formula; space group; system; theory; energy of hydrolysis to NH3 [eV per H₂O]
CNTa4; P-3m1, no. 164; anion: N; r2SCAN+rVV10; -1.01